α-gallium sesquioxide in R-3c, no. 167, silicon at an interstitial site (Si_i), q = +4; DFT-PBEsol; distance from Si to O (the 6 nearest O) 1.81 Å; stretching force constant between Si and O (the 6 nearest O) 5.5 eV/Å²; distance from Si to Ga (the 2 nearest Ga) 2.44 Å; stretching force constant between Si and Ga (the 2 nearest Ga) 10.0 eV/Å²